Computed values

[PET-OMAD-S+D3(BJ) (machine-learned potential)] TiSn3S5Se3 in P3m1: lowest optical phonon at the zone centre (negative if imaginary) = 21.40 cm⁻¹
[PET-OMat-S (machine-learned potential)] SrTi2Si2 in P-3m1: lowest optical phonon at the zone centre (negative if imaginary) = 105.2 cm⁻¹
[optB86b-vdW] anatase (TiO2): lowest optical phonon at the zone centre (negative if imaginary) = 135.9 cm⁻¹
[PET-OMAD-S (machine-learned potential)] cubic ZnIrLi2 in F-43m: lowest optical phonon at the zone centre (negative if imaginary) = 170.4 cm⁻¹
[SevenNet-l3i5 (machine-learned potential)] orthorhombic RhRu11 in Pmm2: lowest optical phonon at the zone centre (negative if imaginary) = 57.97 cm⁻¹
[PET-OMAD-S (machine-learned potential)] monoclinic NbTaSe3 in P2_1/m: lowest optical phonon at the zone centre (negative if imaginary) = 76.19 cm⁻¹
[DFT-PBEsol] delafossite InAgO2 in R-3m: lowest optical phonon at the zone centre (negative if imaginary) = 82.82 cm⁻¹
[rigid-ion Morse (force field)] rutile GeO2 in P4_2/mnm, -0.8% strain applied along the [100] axis: lowest optical phonon at the zone centre (negative if imaginary) = 217.6 cm⁻¹
[PET-OMat-S (machine-learned potential)] monoclinic Ni2PdPtGe4 in Pm: lowest optical phonon at the zone centre (negative if imaginary) = 70.77 cm⁻¹
[optB88-vdW] 1T-PtSe2 in P-3m1, -3% uniaxial strain along [1-100] (remark: doubtful: it relaxed to a cell whose proportions differ from the given one's by over 8%): lowest optical phonon at the zone centre (negative if imaginary) = 159.9 cm⁻¹
[PET-MAD-S 1.6 (machine-learned potential)] orthorhombic ZrGeO4 in Cmmm: lowest optical phonon at the zone centre (negative if imaginary) = 139.6 cm⁻¹
[SevenNet-0+D3(BJ) (machine-learned potential)] rhombohedral RuZrN2 in R-3m: lowest optical phonon at the zone centre (negative if imaginary) = -167.9 cm⁻¹
[Stillinger-Weber (force field)] trigonal Cd6S2Se3Te in P3m1: lowest optical phonon at the zone centre (negative if imaginary) = 33.93 cm⁻¹
[MACE-MPA-0 (machine-learned potential)] monoclinic Mg2GeO2Te2 in Cm: lowest optical phonon at the zone centre (negative if imaginary) = 17.61 cm⁻¹
[PET-OMat-S (machine-learned potential)] In3GaAs2Sb2 in R3m: lowest optical phonon at the zone centre (negative if imaginary) = 29.95 cm⁻¹
[PET-OMat-S+D3(BJ) (machine-learned potential)] orthorhombic AlGaPSb in Pmm2, (010) in-plane biaxial strain of +2%: lowest optical phonon at the zone centre (negative if imaginary) = 75.10 cm⁻¹
[PBE+D3(BJ)] trigonal ZrHf2S6 in P-3m1: lowest optical phonon at the zone centre (negative if imaginary) = 22.58 cm⁻¹, mean electronic relative permittivity = 9.429, long-wavelength refractive index (mean over directions) = 3.071
[DFT-PBEsol] hexagonal WHfN2 in P-6m2: lowest optical phonon at the zone centre (negative if imaginary) = 98.84 cm⁻¹
[PET-OMat-S (machine-learned potential)] CoNiGeSi in P21: lowest optical phonon at the zone centre (negative if imaginary) = 128.5 cm⁻¹
[PET-OMat-S (machine-learned potential)] TiNiSi in F-43m: lowest optical phonon at the zone centre (negative if imaginary) = 292.7 cm⁻¹
[PET-MAD-S 1.6+D3(BJ) (machine-learned potential)] trigonal Mg3CdS3Se in P3m1: lowest optical phonon at the zone centre (negative if imaginary) = 42.22 cm⁻¹
[PET-OMat-S (machine-learned potential)] rhombohedral CuCoMn2Sb2 in R3m: lowest optical phonon at the zone centre (negative if imaginary) = 82.48 cm⁻¹
[rigid-ion Morse (force field)] cubic BaSnO3 in Pm-3m, +1.5% uniaxial strain along [110], other dimensions held: lowest optical phonon at the zone centre (negative if imaginary) = 133.4 cm⁻¹
[r2SCAN+D3(BJ)] tetragonal Ga2InN3 in I-4m2: lowest optical phonon at the zone centre (negative if imaginary) = 124.6 cm⁻¹